Within r2SCAN, AgMnSe2 (space group P-3m1, No. 164) is found to have a net moment of 1.00 μB per atom.